BiAgLa2 (space group P4/mmm) by OFR2 -> mean density of states in a window of roughly ±0.4 eV centred on EF 0.890 states/eV per atom
Mg5Sr2Si3 (space group Cmm2) by HSE06 hybrid DFT -> mean density of states in a window of roughly ±0.4 eV centred on EF 0.204 states/eV per atom
1T-PdTe2, Ru-for-Pd substitution, 1 in 9 by DFT (PBEsol) -> mean density of states in a window of roughly ±0.4 eV centred on EF 0.430 states/eV per atom
Mn7P4 (space group P-6m2) by r2SCAN meta-GGA -> mean density of states in a window of roughly ±0.4 eV centred on EF 0.509 states/eV per atom, electron spin polarization in an energy window around EF -16.96 %, largest atomic spin magnetic moment 4.001 μB
PtNi14Cu (space group Amm2), neutral Ni vacancy (site 5 of 7), 48-atom cell by r2SCAN meta-GGA -> mean density of states in a window of roughly ±0.4 eV centred on EF 1.124 states/eV per atom, electron spin polarization in an energy window around EF -71.38 %, net μ_spin per cell 30.25 μB, largest atomic spin magnetic moment 0.849 μB
Bi3Ba5O (space group Fmmm), neutral O vacancy defect, 36-atom cell by HSE06 hybrid DFT -> mean density of states in a window of roughly ±0.4 eV centred on EF 0.189 states/eV per atom
PtSc6Te2 (space group P31m) by r2SCAN+SOC -> mean density of states in a window of roughly ±0.4 eV centred on EF 0.988 states/eV per atom
CsCl-type RuSi (space group Pm-3m), Pt-for-Si substitution, 1 in 16 by HSE06 hybrid DFT -> mean density of states in a window of roughly ±0.4 eV centred on EF 0.175 states/eV per atom
Co2Y2Mg3 (space group Cmmm) by r2SCAN meta-GGA -> mean density of states in a window of roughly ±0.4 eV centred on EF 0.765 states/eV per atom
WNbGeSi3 (space group P4mm) by MS-PBEl -> mean density of states in a window of roughly ±0.4 eV centred on EF 0.247 states/eV per atom
In3S4 (space group I41/amd), Pb-for-In substitution (6-fold site), 1 in 12 by r2SCAN meta-GGA -> mean density of states in a window of roughly ±0.4 eV centred on EF 0.252 states/eV per atom
Ti4TaC5 (space group I4/m), neutral C vacancy defect (next to 1 Ta and 5 Ti), 30-atom cell by HISS -> mean density of states in a window of roughly ±0.4 eV centred on EF 0.149 states/eV per atom
Pb3La5Se (space group P63/mcm), neutral Se-on-Pb antisite, 36-atom cell by HISS -> mean density of states in a window of roughly ±0.4 eV centred on EF 0.574 states/eV per atom
Sn3Ni2IrLa3 (space group P31m), neutral Ir-on-La antisite, 27-atom cell by AM05 -> mean density of states in a window of roughly ±0.4 eV centred on EF 0.583 states/eV per atom
VTi2Ge2 (space group P4/mbm), neutral Ti-on-Ge antisite, 30-atom cell by DFT-LDA -> mean density of states in a window of roughly ±0.4 eV centred on EF 0.779 states/eV per atom
TiZrHf3Se9Cl, 2D sheet, close pair by DFT (PBEsol) -> mean density of states in a window of roughly ±0.4 eV centred on EF 0.357 states/eV per atom